Calculated properties

hydroxylated α-cristobalite SiO2(101) with 4.9 single silanols per nm², etch step (*NH)(*O)2SiF + HF(g) + HF(g) → (*O)2SiF2···*NH2 + HF(g) (HF adding across the Si-N back bond, with a second HF as the proton's relay; NH in place of one of the site's O neighbours), surface area of 1.63 nm² per cell | r2SCAN+rVV10 (remark: not checked against measurements) | initial-state coadsorption energy E_coads for both molecules (negative values indicate binding) -1.10 eV | reaction energy ΔE = E(separated products) − E(separated reactants) -0.38 eV | E_rxn at the best site found, isolated reactants to isolated products -0.62 eV | reaction energy from the separated reactants to the adsorbed products, before desorption -0.91 eV